{"compound": "AuKI3", "space_group": "P2_1/c", "method": "r2SCAN+rVV10", "elastic constant (C46) [GPa]": 0.7}
{"compound": "indium phosphate", "space_group": "C222_1", "method": "r2SCAN+SOC", "valence spin splitting [meV]": 1, "conduction spin splitting [meV]": 0.00}